Computed values

crystal, system, functional, remark, result
an isolated pair of neutral Pd and Ir atoms, "lowest electronic state found, relative to the separate atoms", scalar-relativistic r2SCAN, not checked against measurements, pair interaction energy at an interatomic distance of 0.4 Å 7933.1 eV; pair interaction energy at an interatomic distance of 0.45 Å 5492.8 eV; pair interaction energy at an interatomic distance of 0.5 Å 3903.7 eV; pair interaction energy at an interatomic distance of 0.6 Å 2125.1 eV; pair interaction energy at an interatomic distance of 0.7 Å 1217.6 eV; pair interaction energy at an interatomic distance of 0.8 Å 707.2 eV
isolated neutral H–Xe atom pair, "lowest electronic state found, relative to the separate atoms", scalar-relativistic CCSD(T), not checked against measurements, pair interaction energy at an interatomic distance of 0.6 Å 85.69 eV; pair interaction energy at an interatomic distance of 0.7 Å 54.53 eV; pair interaction energy at an interatomic distance of 0.8 Å 35.11 eV; pair interaction energy at an interatomic distance of 0.9 Å 22.85 eV; pair interaction energy at an interatomic distance of 1 Å 15.17 eV; pair interaction energy at an interatomic distance of 1.1 Å 10.39 eV